Computed values

Calculations on an O vacancy with added S near the interface of amorphous HfO2 on amorphous SiO2 (1.2 Å into the amorphous HfO2 from interface 1) with r2SCAN (remark: one site in one model; a metastable level in HSE06; the defect moves or rebonds away from this site; includes a wider rearrangement of the stack; the same calculation in HSE06 missed its lab check) yield a trap energy ET − EV for the +4/+3 transition, with respect to the a-HfO₂ valence band of 2.13 eV.